r2SCAN ΔSCF on r2SCAN+rVV10 geometries predicts that a surface Si atom (bonded to 4 O, and to O of the adsorbate; 1.5 Å below the adsorbate-free surface's top heavy atom) beside intact adsorbed Si(OEt)4 on dehydrated a-SiO$_2$ (strained, exposed Si sites, 1.4 free OH nm⁻²) (adsorption density 0.69 nm⁻²) (remark: its lab check passed, but had no case like this; one small patch, and a learned potential made the glass; the surface is metastable, as it has a lower form; at best metastable, as a reacted form is lower) has a BE(Si 2p3/2) relative to E$_{vac}$ of the surface prior to adsorption (single-line experimental calibration) of 109.44 eV, an E$_B$(Si 2p3/2) − E$_B$(substrate Si 2p3/2) of 0.63 eV, an initial-state contribution to the Si 2p3/2 core-level shift relative to the substrate peak of 0.93 eV and a Si 2p3/2 final-state shift vs. the substrate line of -0.30 eV.

r2SCAN ΔSCF on r2SCAN+rVV10 geometries predicts that a surface Si atom (bonded to 3 N, and to Cl of the adsorbate; 0.2 Å above the adsorbate-free surface's top heavy atom) beside intact adsorbed SiCl4 on bare (10$\bar{1}$0) face of beta-Si$_3$N$_4$ (adsorption density 0.76 nm⁻²) (remark: its lab check passed, but had no case like this; at best metastable, as a reacted form is lower) has a BE(Si 2p3/2) relative to E$_{vac}$ of the surface prior to adsorption (single-line experimental calibration) of 108.29 eV, an E$_B$(Si 2p3/2) − E$_B$(substrate Si 2p3/2) of 0.90 eV, an initial-state contribution to the Si 2p3/2 core-level shift relative to the substrate peak of 0.90 eV and a Si 2p3/2 final-state shift vs. the substrate line of 0.00 eV.

PBEsol ΔSCF on r2SCAN+rVV10 geometries gives a surface Si atom (bonded to H and 2 Si, and to F of the adsorbate; 1.6 Å below the adsorbate-free surface's top heavy atom) beside reacted XeF2 (split into Xe (with no bond to the surface) and 2 × F (on Si)) on Si(100)-2×1 surface saturated with H–Si–Si–NH$_2$ dimers, all oriented the same way within a row (adsorption density 0.85 nm⁻²) (remark: its lab check passed, but had no case like this; other products may be lower) a BE(Si 2p3/2) relative to E$_{vac}$ of the surface prior to adsorption (single-line experimental calibration) of 104.64 eV and an E$_B$(Si 2p3/2) − E$_B$(substrate Si 2p3/2) of 1.26 eV.

PBEsol ΔSCF on r2SCAN+rVV10 geometries predicts that a surface Si atom (bonded to Si and 2 Ge, and to F of the adsorbate; 3.3 Å below the adsorbate-free surface's top heavy atom) beside reacted NF3 (split into FN (on Ge and Si), F (on Si) and F (on Ge)) on (100)-oriented Si$_{0.5}$Ge$_{0.5}$ in the 2×1 dimer reconstruction with one chemisorbed Cl at every dimer atom (adsorption density 0.82 nm⁻²) (remark: one random arrangement of the alloy; other products may be lower) has a BE(Si 2p3/2) relative to E$_{vac}$ of the surface prior to adsorption (single-line experimental calibration) of 106.23 eV and an E$_B$(Si 2p3/2) − E$_B$(substrate Si 2p3/2) of 0.87 eV.

HSE06 ΔSCF on r2SCAN+rVV10 geometries predicts that a Si atom (bonded to 3 H and Si; 2.1 Å above the adsorbate-free surface's top heavy atom) of intact adsorbed Si2H6 on fluorine-terminated m-HfO$_2$(001) with a bridging F density of 7.6 nm⁻² (adsorption density 0.95 nm⁻²) (remark: its lab check passed, but had no case like this; one of several forms of this termination; the surface is metastable, as it has a lower form) has a BE(Si 2p3/2) relative to E$_{vac}$ of the surface prior to adsorption (single-line experimental calibration) of 106.35 eV.